DFT results

## CoNi4Al5 in P3m1, at 2 GPa
DFT (LDA) results
density of states within about 0.2 eV of the Fermi energy: 0.710 states/eV per atom
spin polarization around the Fermi energy: -20.99 %
max. atomic spin moment m_s: 0.884 μB

## IrCoCu2Al6 in P3m1
DFT-r2SCAN results
lattice parameter along the a axis: 4.094 Å
unit cell dimension c: 10.04 Å
D_calc: 6.156 g/cc
mean nearest-neighbour (NN) spacing: 2.434 Å
shortest Ir nearest-neighbour distance: 2.416 Å
longest Ir–neighbour distance in the first coordination sphere: 2.824 Å

## Hf2TeSe6 in P-31m
BEEF-vdW results
cell volume per atom: 29 Å³/atom

## ZrPd6Bi in P4/mmm
rSCAN results
remark: doubtful: it includes the strain energy of another functional's geometry
enthalpy of formation: -0.5 eV/atom